Calculated properties

compound  space group  case  method  unit cell dimension a [Å]  length of lattice vector c [Å]  crystallographic density D_x [g cm⁻³]  average nearest-neighbor distance ⟨d_NN⟩ [Å]  shortest bond length from Cs to its first coordination sphere [Å]  maximum distance from Cs to its first-shell neighbors [Å]
tetragonal Cs₂PbSnI₆  No. 83  -2.4% biaxial strain in the (001) plane  DFT-PBEsol  8.354  6.392  5.037  3.238  3.816  4.177